Computed values

| Crystal | System | Functional | Remark | Result |
|---|---|---|---|---|
| an antiparallel bilayer of WSi2N4 on MoSi2N4 midway between AbBcBbA BaAcAaB and AbBcBbA CbBaBbC stacking | sites lettered from the bottom, anions in capitals, strained to a common lattice | r²SCAN+rVV10 | not checked against measurements | energy relative to AbBcBbA BaAcAaB stacking 33.40 meV per unit cell; interlayer distance between facing atomic planes 3.083 Å; potential step (top vacuum minus bottom vacuum) 0.7 mV |
| an antiparallel bilayer of MoSi2N4 with its upper layer shifted 5/6 of the cell's long diagonal from AbBcBbA AcCbCcA stacking | sites lettered from the bottom, anions in capitals, AbBcBbA BaAcAaB is at 1/3 | r²SCAN+rVV10 | not checked against measurements | energy relative to AbBcBbA BaAcAaB stacking 59.70 meV per unit cell; interlayer distance between facing atomic planes 3.274 Å |